r²SCAN+U run on Ba11Fe6O8(AsO3)2(AsO4)6 (R-3m) finished: cell volume per atom = 16.8 Å3/atom
r²SCAN+U run on NiCr3O6 (P-1) finished: cell volume per atom = 9.7 Å3/atom
DFT (r2SCAN) run on ZrTi2Nb2N5 (P-6m2) finished: cell volume per atom = 10.5 Å3/atom
r²SCANh run on NaTmZnWO6 (P2_1) finished: cell volume per atom = 11.2 Å3/atom